* AsCdKO$_4$ (110) (Pnma): DFT (r2SCAN) (remark: perhaps lowered by a distortion) surface formation energy 0.57 J/m2
* CSbTi$_3$ (010) (Cmcm): DFT (r2SCAN) non-dissociative H$_2$ adsorption energy with the r2SCAN functional -0.33 eV
* OsSc$_2$Sn (P2$_1$/m): r2SCAN+rVV10 computed energy gap 0.00 eV
* AcH$_2$I (P$\bar{3}$m1): r2SCAN+rVV10 volume per atom 23.0 Å3/atom
* CdI2-type HfS$_2$: r2SCAN+rVV10 ρ 6.00 g/cm3, decomposition energy ΔE$_d$ (compound minus competing phases) -87 meV per atom, atomisation energy per atom 6.09 eV per atom [experimental value: density 6 g/cm³ (hexagonal)]
* Li$_2$PtSn$_2$ (I4$_1$/amd): r2SCAN+rVV10 ρ 7.65 g/cm3, decomposition energy ΔE$_d$ (compound minus competing phases) -22 meV per atom, atomisation energy per atom 3.83 eV per atom, density of states at the Fermi level 0.33 per eV per atom
* AlCoFe$_2$ (112) (Immm): BEEF-vdW, on RPBE's structures BEEF-vdW hydrogen adsorption energy E$_{ads}$ -0.50 eV, ΔE_CO* (BEEF-vdW) -1.61 eV, ΔE_H* − ΔE_CO* (BEEF-vdW) 1.12 eV
* HfGeO4 (I41/amd), ion: Cu, by: interstitial, directions: 1: r2SCAN (on a learned potential's structures, which DFT didn't relax again where its forces were small, with any size correction from that potential's own relaxations) diffusion barrier of interstitial copper along the most favourable path 0.108 eV
* B$_2$Ni$_5$ (C2/c), Cl$_{\mathrm{i}}$ center: DFT (r2SCAN) volume change on inserting one Cl atom 16.9 Å3, Δμ$_{tot}$ of the cell upon incorporation of a single Cl atom 0.00 Bohr magnetons
* F$_6$MgPd (R$\bar{3}$): DFT (r2SCAN) ρ 4.23 g/cm3, decomposition energy ΔE$_d$ (compound minus competing phases) -69 meV per atom, atomisation energy per atom 3.74 eV per atom [experimental value: density 4.21 g/cm³ (LiSbF6 type, X-ray)]
* AgTeTl (Pnma): hybrid DFT (HSE06) computed direct band gap 1.24 eV, computed band gap with SOC 0.84 eV
* SrNb4O6 (P4/mmm), neutral O vacancy: DFT (r2SCAN) change in net magnetic moment per vacancy 0.00 Bohr magnetons